* B3 Gd1 O9 Sr3 (R-3): HSE06 hybrid DFT ΔEf -3.01 eV atom⁻¹
* As3 Ga3 Hg1 Se2 Zn1 (R3m): r2SCAN+rVV10 ΔEf -0.46 eV atom⁻¹
* Cs2Cu4Te3S12 (R3): r2SCAN+rVV10 ΔEf -0.24 eV atom⁻¹
* Bi2O5 (C2/c), no spin: r2SCAN+U ΔEf -0.84 eV atom⁻¹